Computed values

Formula  Symmetry  System  Method  Remark  Substitutional energy [eV]
Ni3Zn3Ga  R-3m, rhombohedral  Si_Ga center, 1 of 4 replaced  PBEsol  -  -0.17
RbScTe2  R3m, rhombohedral  S_Te center (site 2 of 2), 1 of 14 replaced  vdW-DF-cx  doubtful: it includes the strain energy of another functional's geometry  -0.96
Nb3B2  P4/mbm, tetragonal  Mo_Nb center (6-fold site), 1 of 18 replaced  r²SCAN  -  0.41
RuZnSn4  I4/mcm  Ag substituting for Ru, 1 in 4  BEEF-vdW  doubtful: it includes the strain energy of another functional's geometry  1.74
D022 NbPd3  I4/mmm, tetragonal  Au_Pd center (site 1 of 2), 1 of 27 replaced  PBEsol  -  0.33
LaIrPdAs2  P4/nmm  Zr substituting for La, 1 in 8  r²SCAN  -  2.48
Rb2VCl5Br  I4mm  Ta substituting for V, 1 in 4  PBEsol  -  -1.64
Ti2TaNbO8  Cm, monoclinic  Cl_O center (site 1 of 8), 1 of 32 replaced  PBEsol  doubtful: two programs disagree under PBEsol  3.21
ZrNbSn2S8  Pm, monoclinic  Bi_Sn center (site 2 of 2), 1 of 8 replaced  SevenNet-0 (machine-learned potential)  doubtful: it includes the strain energy of another functional's geometry  0.40
tetradymite-type Sb2SeTe2  -  Au_Sb center, 1 of 14 replaced  LDA  doubtful: it includes the strain energy of another functional's geometry  1.27
Na2PdO3  C2/m, monoclinic  Ca_Na center (site 2 of 3), 1 of 12 replaced  PBEsol  -  -2.62
TiV3O8  P1, triclinic  Fe_V center (site 1 of 3), 1 of 9 replaced  HSE06  -  3.23
Cd5SeTe4  I-4m2  Bi substituting for Te (site 2 of 2), 1 in 12  WC  doubtful: it includes the strain energy of another functional's geometry  1.91
SrLaIr2Ga2  P-3m1, trigonal  Pt_Ir center, 1 of 8 replaced  MACE-MPA-0 (machine-learned potential)  -  -0.88
Fe5Pt4Pd  P2/m, monoclinic  Cr_Fe center (next to 4 Fe, 2 Pd and 6 Pt), 1 of 20 replaced  HSE06  doubtful: the cell isn't fully relaxed  0.73
Nb2MoZn  P4/mmm  Hf substituting for Nb, 1 in 16  r²SCAN  -  -0.31